DFT results

compound & symmetry & case & theory & density of states N(E) averaged over approximately E_F ± 0.2 eV [states/eV per atom] \\
\hline
GeSi4C & No. 8 & - & LDA & 0.077 \\
fluorite-type LuH2 & - & (111) surface plane, 5.8 Å film & PBE+D3 & 0.229 \\